Calculated properties

Q: What does optB88-vdW give for the (001) surface of η-AuSn4 [Ccce] (9.8 Å film)?
A: The work function φ is 4.37 eV.

Task: estimate the DFT (PBE) result for rocksalt ScSb(001) surface [Fm-3m] (5.9 Å thin film) (remark: doubtful).
Answer: work function φ 4.19 eV

Task: estimate the DFT (PBE) result for a (10-10) thin film of Ta2C (thickness ~8 Å, V replacing the outermost Ta atoms).
Answer: work function φ 3.35 eV

Q: What does DFT (PBE) give for WMoSi4(010) surface [Cmmm] (15.8 Å thin film)?
A: The work function φ is 4.47 eV.

Q: What does DFT (PBEsol) give for GaSb(100) surface [I-4m2] (5.4 Å thin film)?
A: The work function φ is 4.42 eV.
As measured, GaSb (F-43m) has a work function of 4 eV (single crystal, (100) face, p-type).

Q: What does DFT (PBEsol) give for the (10-10) surface of AuCdSn2 [P-3m1] (15.6 Å film)?
A: The work function φ is 4.19 eV.

Task: estimate the DFT (PBEsol) result for a two-dimensional crystal of NbWS3Se (remark: doubtful).
Answer: work function φ 5.86 eV

Q: What does r2SCAN+SOC give for ZrWC2(11-20) surface [P-6m2] (7.7 Å thin film)?
A: The work function φ is 3.89 eV.

Task: estimate the DFT (PBE) result for the (010) surface of Ir5CoAl6 [Cmmm] (6.4 Å film).
Answer: work function φ 4.95 eV

Task: estimate the DFT (PBEsol) result for a two-dimensional crystal of HfSnSe4.
Answer: work function φ 5.83 eV

Q: What does DFT (PBE) give for RuNiSi2(010) surface [Pmn2_1] (16.4 Å thin film)?
A: The work function φ is 4.63 eV.

Task: estimate the DFT (PBEsol) result for a (0001) thin film of Co (approximately 8 Å thick).
Answer: work function φ 5.06 eV